According to HSEsol, a sheet of PtSeTe (two layers, parallel, Te over Te) has a calculated E_gap of 0.00 eV.
At the DFT (PBE) level, PdPtNi2Zn4 (space group Pmmm, no. 47) ((1,1) superlattice) shows a mean interatomic distance between platinum and its 12 nearest neighbouring atoms of 2.709 Å.
At the RPBE level, ordered W0.5Mo0.5Co3 (space group P-6m2, no. 187) shows a total magnetic moment per atom of 0.21 μB/atom.
At the DFT (r2SCAN) level, Ag3Au3InSn (space group P3m1, no. 156) ((2,2) superlattice) shows a density of 12.75 g/cc, an average nearest-neighbor distance ⟨dNN⟩ of 2.929 Å, a lattice constant a of 6.023 Å, a c-axis lattice parameter of 9.521 Å, a mean interatomic distance between tin and its 12 nearest neighbouring atoms of 2.994 Å and a mean interatomic distance between indium and its 12 nearest neighbouring atoms of 2.979 Å.
According to MACE-MPA-0 (machine-learned potential), HfZrW2N4 (space group P-6m2, no. 187) ((1,1) superlattice) has a bulk elastic modulus of 224 GPa.
At the vdW-DF-C09 level, a two-dimensional crystal of CrPCl (remark: doubtful) shows a conduction band minimum below the vacuum level of 5.63 eV.
At the DFT (LDA) level, CrMo (space group Cmmm) (1 + 1 superlattice) shows an average volume per atom of 13.2 Å^3/atom.
At the DFT (r2SCAN) level, Pd2Cu2InSnBi2 (space group P3m1, no. 156) ((1,1) superlattice) shows a DOS near EF (about ±0.4 eV) of 0.356 states/eV per atom.
According to Stillinger-Weber (force field), Cd2ZnHgS2Se2 (space group R3m, no. 160) ((1,1) superlattice) has a GH of 32.82 GPa, a VRH-averaged elastic modulus E of 83.86 GPa, an elastic modulus C11 of 109.9 GPa, an elastic modulus C12 of 39.95 GPa, an elastic modulus C13 of 37.92 GPa and an elastic modulus C33 of 114.9 GPa.
At the DFT (PBEsol) level, Th2N2BrCl (space group P2_1/m, no. 11) ((2,2) superlattice) shows an average volume per atom of 19.6 Å^3/atom.
At the DFT (PBE) level, In2Al2P2BiSb (space group Pc, no. 7) ((2,2) superlattice) shows a DOS near EF (about ±0.4 eV) of 0.200 states/eV per atom.
According to DFT (PBE), rock-salt HfN (space group Fm-3m, no. 225) has a DOS near EF (about ±0.4 eV) of 0.304 states/eV per atom.
According to BLYP, ZnAlPS (space group R3m, no. 160) has a formation enthalpy of -0.91 eV/atom.
According to BLYP, Na2TaNbO6 (space group R3, no. 146) has an average volume per atom of 12.6 Å^3/atom.
According to SevenNet-0+D3(BJ) (machine-learned potential), GaBP2O8 (space group P-4) (2 + 2 superlattice) has an average volume per atom of 12.3 Å^3/atom.
According to DFT (PBE), MgGeAs2 (space group I-42d) has a hole conductivity effective mass (directional harmonic mean) of 0.122 m0.